Simulation summary

crystal & space group & theory & result \\
\hline
Th$_2$Rh$_6$B & #225 & DFT-r2SCAN & reflectance at 450 nm 47 %; reflectance at 550 nm 41 %; reflectance at 633 nm 47 %; reflectance at 650 nm 46 % \\
Na$_2$BaCoV$_2$O$_8$ & #147 & r2SCAN+U & in-plane electron effective mass m*$_{ab}$ 2.1 mₑ; electron effective mass along c 18 mₑ \\